Relaxed structures from a DFT study of these cases:
- Au on Si's site with added H near the interface of SiO2 on Si(001)
- Au on Si's site near the interface of SiO2 on Si(001)

They can include metastable forms and reference structures, such as a clean host or a free molecule. Learned potentials proposed many of the starting structures, and made any amorphous part.

A periodic cell (AuH6O86Si165, charge +2, net moment 1 μB), relaxed in r2SCAN:
258
Lattice="12.1738 0 0 0 12.1738 0 -0.3008 0.1299 29.8115" pbc="T T T"
O 0.962 8.337 0.018
O 5.969 6.083 0.11
Si 9.366 11.261 0.101
O 3.811 1.41 0.23
Si 2.459 8.963 0.389
Si 2.26 0.948 0.525
O 10.409 10.084 0.479
Si 4.478 5.567 0.623
Si 11.72 7.684 0.625
Si 7.116 10.585 0.614
Si 5.296 1.944 0.686
Si 11.899 3.929 0.72
Si 7.462 6.632 0.66
Si 9.551 3.293 0.886
O 9.893 0.299 1.026
Si 2.321 11.001 1.693
Si 3.519 7.357 1.834
Si 6.115 0.094 1.923
Si 7.201 8.609 1.926
Si 10.897 9.444 1.927
Si 1.106 2.46 1.953
Si 8.411 4.978 2.033
Si 12.099 5.879 2.001
Si 4.821 3.756 2.077
Si 9.661 1.402 2.213
Si 4.174 11.582 3.142
Si 5.329 8.027 3.238
Si 0.51 10.429 3.159
Si 2.917 3.157 3.309
Si 1.763 6.659 3.258
Si 9.032 9.107 3.334
Si 7.802 0.705 3.433
Si 11.574 1.803 3.449
Si 6.642 4.3 3.413
Si 10.238 5.567 3.391
Si 3.546 1.238 4.569
Si 5.988 6.194 4.65
Si 1.121 8.568 4.554
Si 4.747 9.822 4.629
Si 10.87 3.694 4.707
Si 2.357 4.93 4.729
Si 8.44 10.981 4.681
Si 12.121 12.127 4.724
Si 7.204 2.493 4.796
Si 9.644 7.359 4.768
Si 1.773 0.632 6.016
Si 5.325 1.857 6.027
Si 4.195 5.546 6.04
Si 11.515 7.99 6.024
Si 2.927 9.179 5.975
Si 6.583 10.39 6.011
Si 9.057 3.091 6.09
Si 0.514 4.327 6.053
Si 7.794 6.75 6.07
Si 10.26 11.586 6.056
Si 5.976 0.04 7.386
Si 9.671 1.258 7.423
Si 1.139 2.475 7.378
Si 4.769 3.697 7.392
Si 8.424 4.921 7.432
Si 12.094 6.156 7.401
Si 3.557 7.371 7.382
Si 7.184 8.578 7.411
Si 10.872 9.778 7.423
Si 2.352 10.99 7.383
Si 7.811 0.659 8.736
Si 2.95 3.098 8.748
Si 11.501 1.901 8.771
Si 6.59 4.285 8.771
Si 10.27 5.542 8.765
Si 1.747 6.747 8.754
Si 5.371 7.95 8.782
Si 9.021 9.174 8.761
Si 0.523 10.429 8.757
Si 4.158 11.595 8.756
Si -0.078 0.081 10.13
Si 3.562 1.27 10.103
Si 7.234 2.476 10.124
Si 2.367 4.921 10.123
Si 9.595 7.332 10.117
Si 1.109 8.575 10.082
Si 4.769 9.778 10.128
Si 8.413 11.015 10.099
Si 10.914 3.743 10.157
Si 5.98 6.108 10.15
Si 11.427 8.008 11.419
Si 10.229 11.676 11.444
Si 1.744 0.704 11.491
Si 5.401 1.847 11.457
Si 9.066 3.124 11.477
Si 7.807 6.687 11.526
Si 2.913 9.143 11.463
Si 6.592 10.4 11.472
Si 0.602 4.354 11.553
Si 4.16 5.456 11.553
Si 10.773 9.819 12.748
Si 9.674 1.322 12.835
Si -0.073 6.271 12.808
Si 3.565 7.346 12.842
Si 7.156 8.547 12.793
Si 2.323 10.99 12.768
Si 6 12.225 12.841
Si 1.21 2.516 12.937
Si 4.823 3.61 12.894
Si 8.457 4.875 12.926
Si 8.958 9.213 14.126
Si 0.454 10.382 14.054
Si 4.156 11.503 14.131
Si 7.833 0.749 14.178
Si 11.496 1.928 14.218
Si 10.371 5.546 14.216
Si 5.369 7.934 14.225
Si 6.609 4.211 14.309
Au 1.794 6.505 14.345
Si 3.096 2.912 14.355
Si 9.675 7.414 15.43
Si 0.985 8.532 15.378
Si -0.117 12.185 15.443
Si 5.984 6.118 15.532
Si 8.361 11.065 15.453
Si 10.96 3.74 15.64
Si 4.789 9.756 15.562
Si 3.616 0.992 15.666
Si 2.702 4.755 15.73
Si 7.171 2.379 15.779
Si 7.939 6.585 16.695
Si 2.82 9.219 16.736
Si 10.275 11.428 16.744
Si 6.445 10.92 16.814
Si 1.774 12.178 16.834
Si 8.927 3.556 16.909
Si 0.747 4.263 16.946
Si 11.234 8.443 16.853
Si 5.555 1.034 17.037
O 8.323 5.063 17.143
Si 4.454 5.421 17.163
O 10.774 9.947 17.244
O 2.182 10.638 17.236
O 0.514 5.708 17.651
H 10.028 0.116 17.929
H 5.122 4.297 17.883
O 7.832 7.604 17.957
O 3.032 8.243 18.037
O 0.98 3.201 18.16
O 6.917 10.153 18.191
O 1.341 0.625 18.271
O 11.428 7.803 18.328
O 9.278 3.102 18.437
Si 4.158 7.233 18.669
Si 11.784 6.317 18.843
O 5.496 8.116 18.935
Si 7.011 8.671 18.851
O 10.43 5.458 18.97
Si 1.587 2.009 19.066
Si 4.605 1.341 19.23
O 3.195 2.186 19.231
Si 9.714 4.155 19.61
O 4.316 12.008 19.799
O 5.614 2.138 20.209
O 0.461 6.357 20.189
O 3.724 6.723 20.164
O 7.795 8.803 20.248
O 8.433 4.662 20.424
O 0.794 1.925 20.469
O 10.803 3.419 20.509
H 2.135 10.996 20.61
O 6.087 5.736 20.79
O 10.585 0.868 21.134
O 8.001 1.47 21.059
O 8.71 11.141 21.123
Si 3.466 11.384 21.067
Si 11.546 2.179 21.203
H 2.443 7.973 21.159
Si 4.726 6.36 21.416
Si 6.564 2.038 21.52
Si 7.295 4.94 21.517
Si 9.104 0.439 21.646
Si 8.119 9.702 21.562
Si 0.564 6.947 21.688
O 4.225 10.097 21.684
O 1.741 8.043 21.813
O 6.754 3.531 22.109
O 11.338 7.648 22.064
O 3.367 0.36 22.203
O 5.089 7.708 22.215
O 4.029 5.246 22.345
O 6.733 9.838 22.369
O 9.211 9.032 22.521
O 5.879 1.088 22.649
O 0.795 5.662 22.644
Si 5.244 9.267 22.613
O 11.783 2.632 22.735
O 7.799 5.855 22.754
Si 4.35 1.143 23.215
O 3.907 2.69 23.173
O 9.983 4.573 23.2
Si 10.407 8.238 23.231
O 9.015 0.54 23.26
Si 3.888 4.232 23.6
Si 11.005 3.506 23.858
Si 8.97 5.655 23.855
O 9.756 7.039 24.115
Si 1.082 5.299 24.184
O 11.298 9.156 24.232
O 4.965 9.433 24.208
O 2.47 4.507 24.311
O 11.281 0.231 24.464
Si 9.835 0.937 24.586
O 4.25 0.457 24.685
O -0.083 4.313 24.743
O 5.055 4.503 24.699
O 10.09 2.523 24.753
O 1.131 6.666 25.032
O 1.692 12.004 24.959
O 4.804 7.049 25.141
O 8.387 5.116 25.255
Si 5.429 8.505 25.458
O 7.057 8.494 25.605
Si 0.214 12.162 25.602
Si 11.18 9.387 25.839
Si 3.084 12.284 25.754
O 9.04 0.453 25.887
Si 4.951 5.618 25.868
O 9.585 9.438 26.097
O -0.243 10.759 26.31
Si 1.11 7.383 26.474
O 2.254 8.529 26.501
O 0.305 1.326 26.56
O 11.858 8.143 26.648
Si 8.07 9.268 26.611
O 2.906 1.403 26.73
Si 7.753 5.072 26.729
O 3.308 11.015 26.729
O 3.684 5.256 26.787
O 6.286 5.745 26.764
O 7.447 10.749 26.829
O 4.815 8.973 26.889
O 7.466 3.547 27.171
Si 3.319 9.488 27.242
Si 8.268 12.097 27.176
Si 1.549 1.94 27.438
O 1.739 3.559 27.617
O 1.381 6.22 27.596
O 7.256 1.028 27.771
Si 2.468 5.016 27.805
O 8.738 5.864 27.758
O 8.171 8.472 28.019
Si 7.28 2.518 28.387
O 9.325 11.745 28.355
Si 8.736 7.148 28.771
O 3.01 9.398 28.841
O 1.265 1.232 28.88
H -0.158 4.3 29.129
O 5.888 2.632 29.235
H 6.016 10.495 29.193
O 8.549 2.797 29.349
O 3.14 5.162 29.286
O 10.262 7.415 29.327

A periodic cell (AuH6O86Si165, charge +3), relaxed in r2SCAN:
258
Lattice="12.1738 0 0 0 12.1738 0 -0.3008 0.1299 29.8115" pbc="T T T"
O 0.981 8.316 0.014
O 5.985 6.059 0.106
Si 9.387 11.237 0.084
O 3.829 1.389 0.228
Si 2.479 8.94 0.375
Si 2.276 0.932 0.509
O 10.424 10.053 0.465
Si 4.494 5.547 0.609
Si 7.479 6.613 0.647
Si 11.738 7.659 0.605
Si 7.134 10.566 0.595
Si 5.314 1.925 0.674
Si 11.918 3.91 0.706
Si 9.566 3.272 0.872
O 9.921 0.269 1.016
Si 2.34 10.982 1.689
Si 3.537 7.337 1.834
Si 6.133 0.07 1.911
Si 1.123 2.442 1.946
Si 7.213 8.59 1.913
Si 10.91 9.421 1.914
Si 8.428 4.956 2.021
Si 12.119 5.857 1.997
Si 4.836 3.737 2.073
Si 9.681 1.376 2.196
Si 0.529 10.398 3.142
Si 4.196 11.554 3.129
Si 5.348 8.003 3.23
Si 2.937 3.13 3.3
Si 1.782 6.634 3.25
Si 9.047 9.076 3.315
Si 7.822 0.677 3.414
Si 11.593 1.776 3.434
Si 6.662 4.275 3.401
Si 10.255 5.541 3.377
Si 3.57 1.209 4.564
Si 6.004 6.17 4.643
Si 1.141 8.546 4.551
Si 4.769 9.8 4.627
Si 10.895 3.666 4.692
Si 2.374 4.903 4.726
Si 8.457 10.953 4.664
Si -0.038 12.097 4.711
Si 7.227 2.465 4.782
Si 9.661 7.333 4.755
Si 1.792 0.592 5.998
Si 5.355 1.824 6.015
Si 0.531 4.296 6.044
Si 4.215 5.512 6.032
Si 11.531 7.962 6.01
Si 2.95 9.152 5.968
Si 6.612 10.365 6.003
Si 10.274 11.545 6.034
Si 9.085 3.055 6.069
Si 7.815 6.726 6.055
Si 9.681 1.214 7.402
Si 1.151 2.434 7.36
Si 4.797 3.66 7.382
Si 8.452 4.89 7.4
Si -0.063 6.131 7.39
Si 3.583 7.345 7.373
Si 7.219 8.555 7.406
Si 10.888 9.748 7.415
Si 2.372 10.961 7.382
Si 6.004 12.188 7.388
Si 7.839 0.627 8.746
Si 11.507 1.834 8.738
Si 2.97 3.041 8.721
Si 6.633 4.249 8.741
Si 10.284 5.511 8.746
Si 1.767 6.714 8.736
Si 0.539 10.396 8.745
Si 4.182 11.569 8.747
Si 5.406 7.929 8.76
Si 9.056 9.144 8.772
Si 3.57 1.23 10.109
Si 7.251 2.456 10.127
Si 10.901 3.676 10.093
Si 2.392 4.873 10.076
Si 6.043 6.081 10.098
Si 9.635 7.294 10.13
Si 1.135 8.546 10.07
Si 4.8 9.754 10.114
Si 8.445 10.985 10.117
Si -0.066 12.213 10.13
Si 0.591 4.233 11.44
Si 4.22 5.443 11.445
Si 11.496 7.939 11.438
Si 2.947 9.132 11.432
Si 1.752 0.634 11.504
Si 5.402 1.839 11.454
Si 9.084 3.106 11.486
Si 7.829 6.678 11.529
Si 6.611 10.387 11.475
Si 10.27 11.617 11.476
Si 0.004 6.082 12.722
Si 3.546 7.258 12.739
Si 9.691 1.294 12.835
Si 4.848 3.65 12.849
Si 7.149 8.536 12.807
Si 10.816 9.743 12.788
Si 2.322 10.926 12.806
Si 5.992 12.219 12.834
Si 1.196 2.471 12.906
Si 8.501 4.884 12.939
Si 8.967 9.183 14.149
Si 0.495 10.249 14.134
Si 4.127 11.585 14.15
Si 7.825 0.754 14.165
Si 11.506 1.88 14.24
Si 10.45 5.547 14.244
Si 5.301 7.967 14.189
Si 3.045 3.102 14.28
Si 6.608 4.241 14.306
Au 1.714 6.878 14.278
Si 8.352 11.071 15.434
Si 5.974 6.176 15.508
Si 9.749 7.427 15.485
Si -0.112 12.106 15.454
Si 3.585 1.162 15.644
Si 2.497 4.985 15.645
Si 4.732 9.799 15.566
Si 10.944 3.704 15.667
Si 7.153 2.392 15.761
Si 0.973 8.574 15.803
Si 7.949 6.603 16.673
Si 1.766 0.166 16.833
Si 6.427 10.932 16.791
Si 10.222 11.486 16.771
Si 8.891 3.559 16.915
Si 2.827 9.434 16.935
Si 5.53 1.064 17.026
Si 0.653 4.401 16.993
O 8.282 5.067 17.12
Si 4.309 5.646 17.062
Si 11.146 8.549 17.069
O 10.58 10.026 17.426
O 2.383 10.933 17.404
O 0.304 5.857 17.616
H 4.708 4.36 17.715
H 9.961 0.298 17.851
O 7.846 7.644 17.914
O 1.187 0.894 18.158
O 6.887 10.168 18.173
O 1.108 3.475 18.25
O 3.087 8.498 18.256
O 9.232 3.104 18.44
O 11.241 7.879 18.541
Si 4.149 7.351 18.732
Si 7.047 8.696 18.846
Si 11.65 6.365 18.918
O 10.321 5.473 19.021
O 5.557 8.096 19.007
Si 1.585 2.161 19.076
Si 4.609 1.347 19.244
O 3.199 2.187 19.236
Si 9.648 4.139 19.637
O 4.335 12.017 19.812
O 5.628 2.148 20.207
O 0.415 6.309 20.203
O 3.708 6.731 20.176
O 7.873 8.833 20.213
O 8.359 4.605 20.449
O 0.795 2.017 20.471
O 10.766 3.426 20.511
H 2.14 11.004 20.584
O 6.045 5.709 20.814
O 10.6 0.884 21.139
O 8.012 1.5 21.075
O 8.714 11.169 21.114
Si 3.466 11.382 21.065
Si 11.54 2.209 21.213
H 2.414 7.967 21.154
Si 4.697 6.352 21.437
Si 6.559 2.034 21.534
Si 8.141 9.721 21.547
Si 9.114 0.459 21.648
Si 7.245 4.919 21.554
Si 0.54 6.925 21.697
O 4.215 10.089 21.681
O 1.699 8.04 21.793
O 11.309 7.616 22.071
O 3.351 0.35 22.207
O 6.709 3.517 22.163
O 5.072 7.7 22.227
O 6.732 9.824 22.317
O 3.984 5.244 22.36
O 9.223 9.067 22.528
O 5.87 1.056 22.634
Si 5.247 9.264 22.601
O 11.776 2.659 22.744
O 0.798 5.652 22.659
O 7.773 5.853 22.765
Si 4.346 1.127 23.213
O 3.909 2.676 23.176
O 9.973 4.589 23.202
Si 10.398 8.24 23.236
O 9.021 0.544 23.262
Si 3.871 4.216 23.61
Si 10.99 3.522 23.87
Si 8.953 5.664 23.857
O 9.721 7.056 24.121
Si 1.079 5.288 24.2
O 11.313 9.141 24.23
O 4.995 9.438 24.2
O 2.452 4.469 24.329
O 11.289 0.241 24.46
Si 9.84 0.942 24.586
O 4.258 0.442 24.685
O 5.043 4.499 24.7
O 10.08 2.53 24.758
O -0.103 4.327 24.764
O 1.15 6.657 25.042
O 1.7 12.002 24.957
O 4.818 7.049 25.136
O 8.381 5.109 25.255
Si 5.447 8.504 25.448
O 7.074 8.479 25.6
Si 0.221 12.162 25.595
Si 11.194 9.384 25.834
Si 3.091 12.278 25.753
O 9.047 0.447 25.884
Si 4.952 5.618 25.865
O 9.6 9.435 26.094
O -0.234 10.758 26.303
Si 1.12 7.379 26.48
O 2.268 8.521 26.506
O 0.311 1.326 26.556
Si 8.086 9.255 26.603
O 2.916 1.401 26.726
Si 7.749 5.056 26.726
O 11.871 8.143 26.653
O 3.309 11.013 26.737
O 3.681 5.27 26.785
O 6.283 5.729 26.77
O 7.457 10.733 26.828
O 4.832 8.977 26.878
O 7.47 3.528 27.162
Si 3.336 9.482 27.235
Si 8.279 12.081 27.168
Si 1.558 1.938 27.426
O 1.745 3.556 27.615
O 1.381 6.22 27.611
O 7.266 1.005 27.777
Si 2.469 5.014 27.801
O 8.74 5.838 27.758
O 8.192 8.457 28.013
O 9.343 11.725 28.343
Si 7.293 2.499 28.376
Si 8.75 7.13 28.757
O 3.037 9.382 28.84
O 1.278 1.226 28.872
H -0.134 4.281 29.118
O 5.904 2.62 29.233
H 6.028 10.474 29.178
O 8.565 2.778 29.338
O 3.147 5.148 29.284
O 10.279 7.386 29.318

A periodic cell (AuH6O86Si165, charge +3), relaxed in r2SCAN:
258
Lattice="12.1738 0 0 0 12.1738 0 -0.3008 0.1299 29.8115" pbc="T T T"
O 0.962 8.332 0.022
O 5.968 6.076 0.111
Si 9.373 11.256 0.09
O 3.815 1.411 0.236
Si 2.459 8.959 0.377
Si 2.263 0.949 0.513
O 10.409 10.072 0.475
Si 4.477 5.563 0.611
Si 7.463 6.629 0.649
Si 11.719 7.676 0.615
Si 7.12 10.584 0.601
Si 5.303 1.945 0.676
Si 11.901 3.928 0.71
Si 9.55 3.288 0.877
O 9.904 0.288 1.024
Si 2.323 10.999 1.696
Si 3.522 7.353 1.838
Si 6.12 0.089 1.919
Si 7.2 8.607 1.918
Si 10.895 9.44 1.924
Si 1.107 2.462 1.953
Si 8.413 4.974 2.027
Si 12.1 5.873 2.006
Si 4.823 3.755 2.078
Si 9.665 1.395 2.204
Si 4.179 11.58 3.135
Si 5.332 8.024 3.233
Si 0.511 10.422 3.151
Si 2.921 3.153 3.303
Si 1.764 6.655 3.254
Si 9.03 9.099 3.326
Si 7.806 0.7 3.424
Si 11.575 1.8 3.443
Si 6.646 4.297 3.408
Si 10.237 5.561 3.387
Si 3.554 1.233 4.572
Si 1.123 8.565 4.559
Si 4.749 9.818 4.629
Si 10.873 3.688 4.709
Si 2.356 4.923 4.731
Si 5.988 6.188 4.65
Si 8.444 10.975 4.677
Si 12.124 12.122 4.721
Si 7.21 2.486 4.793
Si 9.642 7.353 4.767
Si 1.775 0.63 6.011
Si 5.331 1.857 6.024
Si 4.195 5.543 6.039
Si 11.513 7.987 6.021
Si 2.93 9.179 5.974
Si 6.587 10.389 6.006
Si 10.262 11.584 6.05
Si 9.058 3.088 6.088
Si 0.512 4.326 6.053
Si 7.794 6.747 6.068
Si 5.983 0.038 7.388
Si 9.674 1.254 7.424
Si 1.143 2.471 7.378
Si 4.771 3.692 7.393
Si 8.423 4.917 7.432
Si 12.092 6.154 7.404
Si 3.557 7.368 7.383
Si 7.184 8.575 7.41
Si 10.872 9.775 7.424
Si 2.355 10.988 7.386
Si 7.814 0.66 8.738
Si 2.951 3.097 8.747
Si 11.501 1.9 8.769
Si 6.589 4.285 8.771
Si 10.267 5.54 8.764
Si 1.745 6.747 8.752
Si 5.373 7.95 8.78
Si 9.022 9.175 8.76
Si 0.524 10.432 8.755
Si 4.161 11.6 8.753
Si -0.075 0.081 10.132
Si 3.566 1.27 10.107
Si 7.236 2.476 10.127
Si 2.366 4.92 10.121
Si 9.59 7.328 10.116
Si 1.107 8.574 10.082
Si 4.771 9.779 10.126
Si 8.415 11.013 10.104
Si 10.912 3.74 10.155
Si 5.98 6.108 10.15
Si 11.423 8.01 11.413
Si 10.232 11.678 11.447
Si 1.746 0.709 11.493
Si 5.4 1.853 11.461
Si 9.065 3.126 11.479
Si 0.598 4.351 11.544
Si 4.159 5.459 11.549
Si 7.804 6.688 11.528
Si 2.914 9.151 11.456
Si 6.592 10.403 11.475
Si 10.772 9.815 12.749
Si 9.675 1.323 12.838
Si -0.079 6.264 12.797
Si 3.565 7.352 12.837
Si 7.152 8.547 12.796
Si 2.324 10.991 12.767
Si 6.002 12.228 12.842
Si 1.21 2.521 12.936
Si 4.825 3.619 12.895
Si 8.456 4.877 12.929
Si 8.957 9.215 14.13
Si 0.461 10.368 14.053
Si 4.152 11.518 14.135
Si 7.832 0.754 14.183
Si 11.498 1.928 14.218
Si 10.371 5.545 14.218
Si 5.366 7.94 14.23
Si 6.608 4.216 14.316
Au 1.792 6.506 14.324
Si 3.089 2.94 14.355
Si 9.673 7.413 15.429
Si 0.992 8.522 15.399
Si -0.113 12.179 15.436
Si 5.981 6.124 15.537
Si 8.362 11.069 15.455
Si 10.959 3.737 15.643
Si 4.791 9.768 15.562
Si 3.616 1.012 15.669
Si 7.17 2.384 15.783
Si 2.695 4.78 15.75
Si 7.938 6.589 16.702
Si 2.827 9.229 16.749
Si 10.28 11.431 16.745
Si 6.447 10.927 16.82
Si 1.772 12.189 16.837
Si 8.926 3.558 16.916
Si 11.225 8.437 16.865
Si 5.553 1.042 17.044
Si 0.736 4.273 16.957
O 8.321 5.065 17.141
Si 4.455 5.435 17.176
O 10.781 9.949 17.235
O 2.188 10.651 17.232
O 0.497 5.72 17.651
H 10.039 0.119 17.93
H 5.116 4.296 17.877
O 7.834 7.612 17.956
O 3.038 8.255 18.047
O 0.983 3.213 18.165
O 6.919 10.157 18.192
O 1.331 0.638 18.266
O 11.412 7.806 18.341
O 9.282 3.103 18.439
Si 4.16 7.244 18.685
Si 11.774 6.321 18.858
O 5.5 8.122 18.939
Si 7.016 8.677 18.858
O 10.422 5.46 18.981
Si 1.585 2.015 19.073
Si 4.601 1.342 19.241
O 3.193 2.188 19.229
Si 9.711 4.153 19.62
O 4.312 12.007 19.796
O 5.612 2.139 20.213
O 0.466 6.362 20.192
O 3.722 6.73 20.173
O 7.802 8.806 20.25
O 8.424 4.657 20.423
O 0.794 1.929 20.473
O 10.804 3.42 20.514
H 2.132 10.995 20.609
O 6.081 5.734 20.791
O 10.584 0.87 21.133
O 8.001 1.474 21.058
O 8.71 11.144 21.12
Si 3.464 11.381 21.069
Si 11.545 2.179 21.209
H 2.444 7.988 21.179
Si 4.725 6.359 21.425
Si 6.564 2.039 21.524
Si 7.289 4.939 21.52
Si 9.102 0.441 21.644
Si 8.121 9.707 21.567
Si 0.563 6.95 21.695
O 4.222 10.092 21.681
O 1.737 8.046 21.829
O 6.75 3.532 22.115
O 11.332 7.648 22.06
O 3.368 0.359 22.201
O 5.092 7.706 22.222
O 4.026 5.243 22.348
O 6.731 9.842 22.366
O 9.21 9.04 22.53
O 5.879 1.086 22.65
O 0.79 5.662 22.647
Si 5.244 9.268 22.614
O 11.784 2.63 22.741
O 7.8 5.858 22.751
Si 4.35 1.141 23.215
O 3.903 2.686 23.178
O 9.983 4.573 23.197
Si 10.408 8.239 23.231
O 9.011 0.541 23.258
Si 3.885 4.229 23.603
Si 11.003 3.506 23.861
Si 8.972 5.657 23.85
O 9.756 7.04 24.115
Si 1.079 5.297 24.186
O 11.304 9.152 24.232
O 4.966 9.434 24.209
O 2.467 4.506 24.315
O 11.277 0.229 24.462
Si 9.832 0.938 24.583
O 4.25 0.451 24.684
O -0.085 4.312 24.748
O 5.053 4.5 24.702
O 10.087 2.523 24.755
O 1.13 6.664 25.034
O 1.691 12.005 24.957
O 4.805 7.047 25.144
O 8.386 5.116 25.25
Si 5.43 8.504 25.456
O 7.058 8.489 25.603
Si 0.212 12.161 25.597
Si 11.183 9.388 25.836
Si 3.082 12.284 25.75
O 9.034 0.453 25.883
Si 4.952 5.616 25.868
O 9.587 9.439 26.095
O -0.242 10.759 26.31
Si 1.108 7.383 26.473
O 2.253 8.528 26.503
O 0.301 1.326 26.557
Si 8.072 9.264 26.604
O 2.906 1.404 26.727
Si 7.752 5.065 26.721
O 11.857 8.145 26.653
O 3.304 11.018 26.733
O 3.685 5.258 26.792
O 6.286 5.737 26.767
O 7.447 10.743 26.833
O 4.816 8.975 26.888
O 7.471 3.537 27.161
Si 3.32 9.488 27.235
Si 8.268 12.092 27.17
Si 1.547 1.942 27.426
O 1.734 3.561 27.615
O 1.379 6.224 27.601
O 7.256 1.017 27.778
Si 2.463 5.016 27.799
O 8.738 5.85 27.756
O 8.176 8.467 28.014
O 9.331 11.741 28.349
Si 7.283 2.512 28.377
Si 8.737 7.14 28.757
O 3.014 9.396 28.84
O 1.267 1.236 28.875
H -0.148 4.298 29.123
O 5.892 2.634 29.231
H 6.014 10.491 29.185
O 8.55 2.792 29.345
O 3.132 5.158 29.287
O 10.262 7.402 29.326
